First-principles data

When orthorhombic Al3As2P in Cmc21, No. 36 is calculated with GW (G₀W₀@PBE), the calculated electronic band gap is 2.47 eV.